Calculated properties

Calculations on In2Cu2S3Te in C2, No. 5 with M05-2X yield a theoretical smallest direct gap of 3.576 eV.

With PET-OMat-S (machine-learned potential), we obtain for Cd4MgS5 in R3m a GH of 18.06 GPa, a modulus of elasticity (Hill average) of 48.72 GPa, a single-crystal elastic constant C11 of 83.34 GPa, a single-crystal elastic constant C12 of 41.49 GPa, a single-crystal elastic constant C13 of 36.35 GPa and a single-crystal elastic constant C33 of 88.22 GPa.

Calculations on ZrTl2Cl4IBr in Cm, No. 8 with SOGGA (remark: doubtful: it includes the strain energy of another functional's geometry) yield an enthalpy of formation of -1.4 eV/atom.

Calculations on Hg4SiGe3Te4 in P3m1, No. 156 with PET-OMat-S (machine-learned potential) yield a lowest zone-centre optic mode frequency (negative when imaginary) of 36.60 cm⁻¹.